- hydroxylated α-cristobalite SiO2(101) (single silanols, 4.9 OH/nm²), band of the Si-O stretch of O bonded to Si and Zn (mixed with the Zn-O stretch of O bonded to Si and Zn; one mode per cell) at the reacting site before the step Zn-O-H* + HfCl4 → Zn-O-HfCl3* + HCl (earlier: ZnMe2 binds at O-H and loses Me as CH4, then H2O replaces the grafted group's Me with OH, releasing CH4), in-plane cell area of 1.6 nm²: rev-vdW-DF2 (remark: such values missed their lab check in r2SCAN+rVV10) harmonic normal-mode frequency 1042 cm⁻¹
- bare AlN(10-10), C atom (in C12H10Co2O6; bonded to O, C and 2 Co) of reacted dicobalt hexacarbonyl tert-butylacetylene (rearranged), coverage 0.59 per nm²: PBEsol ΔSCF on r²SCAN+rVV10 geometries (remark: not checked against measurements; other products may be lower; less sure, as electrons probably drifted into a level that the hole pulls down) core-level C 1s binding-energy shift (relative to C bonded to O and Co in gaseous CCTBA, a mean over 6 such atoms) -2.01 eV
- single Bi adatom on the Zn(0001) surface: r²SCAN+rVV10 nearest-neighbor Zn distance at the lowest-energy site 2.71 angstrom, adatom z coordinate at its ground-state site, with the clean surface's topmost atom at z = 0 2.21 angstrom, Bader charge at the lowest-energy site -0.16 e, adatom local spin magnetic moment, magnitude, by Hirshfeld analysis at the energetically most favorable site 0.00 Bohr magnetons
- the reaction Mo(C6H6)2(g) + 3 N2H4(g) → Mo(s) + C6H6(g) + 6 HCN(g) + 6 H2(g): ωB97M-V with measured sublimation enthalpies (remark: this method missed its lab check) heat of reaction at 298 K (ΔH) 3.05 eV